[HSE06 hybrid DFT] FrRb₂Sb in Fm3̄m: calculated band gap = 1.22 eV
[HSE06 hybrid DFT] K₂Ge₃As₃ in Pnnm: calculated band gap = 1.81 eV
[HSE06 hybrid DFT] YAuSnSe₃ in Pnma: calculated band gap = 0.51 eV
[r2SCAN+rVV10] AlGePo in R3̄m: calculated band gap = 0.28 eV
[HSE06 hybrid DFT] GdTiO₃Cl in C2/m: calculated band gap = 4.94 eV
[HSE06 hybrid DFT] Y₄AlN₃ in P6₃/mmc: calculated band gap = 0.00 eV
[HSE06 hybrid DFT] SrTiOsO₆ in C2: calculated band gap = 1.73 eV
[HSE06 hybrid DFT] LiCaMgGa in F4̄3m: calculated band gap = 0.00 eV
[HSE06 hybrid DFT] RbCuInBr₆ in P1: calculated band gap = 2.05 eV
[HSE06 hybrid DFT] KTl₂F₇ in Cmmm: calculated band gap = 3.95 eV
[r2SCAN+U+rVV10] GdCrI₆ in C2: calculated band gap = 1.18 eV
[r2SCAN meta-GGA] Ti₁₀CSb₆ in P3̄1m: calculated band gap = 0.00 eV
[HSE06 hybrid DFT] Ba2AgTeO6 in I4/m: calculated band gap = 1.52 eV
[r2SCAN+rVV10] C₁₂H₁₂CuN₄O₄ in C2/c: calculated band gap = 1.48 eV
[r2SCAN meta-GGA] TbHoZn₂As₂O₂ in P4mm (remark: 4f levels left out): calculated band gap = 1.56 eV
[HSE06 hybrid DFT] Y₃AuC₂ in P6₃/mmc: calculated band gap = 0.07 eV
[HSE06 hybrid DFT] TaPdGa in I4mm: calculated band gap = 0.00 eV
[HSE06 hybrid DFT] Ca₃OsN₃ in P6₃/m: calculated band gap = 0.00 eV
[HSE06 hybrid DFT] PbYAgS₃ in C2/m: calculated band gap = 1.98 eV
[r2SCAN+rVV10] BaSr₂Ge₃S₉ in P1̄: calculated band gap = 2.70 eV
[HSE06 hybrid DFT] Ag₆Cl₅F in C2/m: calculated band gap = 2.02 eV
[HSE06 hybrid DFT] Ru₃Rh₆Pt₂ in P1̄: calculated band gap = 0.00 eV
[HSE06 hybrid DFT] C₁₄H₁₁BrClNO in P1̄: calculated band gap = 2.92 eV
[HSE06 hybrid DFT] C₂₆H₃₆N₄O₆ in P1̄: calculated band gap = 4.79 eV